First-principles data

DFT-HSE06 predicts that a neutral Zn vacancy in ZnIn2Se4 (P-42m) (28-atom cell, from the pure elements) (remark: doubtful: it includes the strain energy of another functional's geometry) has a defect formation enthalpy ΔH$_f$ of 3.52 eV. MS0 predicts that rhombohedral GeSi$_3$C (R$\bar{3}$m, No. 166) has an average DOS within approximately ±0.4 eV of the Fermi level of 0.041 states/eV per atom. DFT-PBEsol gives the (110) surface of Hf5NbRh4 (P4/mmm) (9.3 Å film) a surface formation energy of 1.92 J m-2. DFT-r2SCAN gives a neutral missing Si atom (site 2 of 2) in trigonal Ta$_2$MoSi$_2$C$_5$ (P3m1, No. 156) (40-atom cell) an average DOS within approximately ±0.4 eV of the Fermi level of 0.403 states/eV per atom.